1. GeAs$_4$Te$_7$ (P$\bar{3}$m1, trigonal): r²SCAN+rVV10 (remark: has imaginary modes) largest imaginary phonon frequency -57 1/cm, phonon cutoff frequency 203 1/cm
2. CoSb$_3$ (cobalt triantimonide) (Im$\bar{3}$, cubic): r2SCAN square root of the per-axis mean-square displacement (MSD) of Co at 0 K 0.037 Å, square root of the per-axis mean-square displacement (MSD) of Sb at 0 K 0.034 Å
3. BiO2 (I41/amd): r2SCAN (remark: has imaginary modes; without LO-TO splitting) highest phonon wavenumber at q = 0 (without LO–TO splitting) 487 1/cm
4. SnCa$_2$I$_6$ (P$\bar{3}$1m, trigonal), at 300 K: r²SCAN+rVV10 κ$_L$ along a in a single 100 nm grain 1.0 W/m-K, phonon thermal conductivity in the b direction inside one 100 nm grain 1.0 W/m-K, lattice thermal conductivity κ$_L$ of an individual 100 nm crystallite along the c axis 0.35 W/m-K